Compound & System & Theory & Remark & E_seg vs. substitutional solute in bulk RhAl (E_seg < 0: segregation favored) [eV] \\
\hline
Rh-substituting W at the [001] symmetric tilt Σ5 (310) grain boundary in CsCl-type RhAl & substituting for Rh 2.1 Å from the boundary plane, one solute atom per 0.84 nm² & r2SCAN meta-GGA & not checked against measurements & 0.20 \\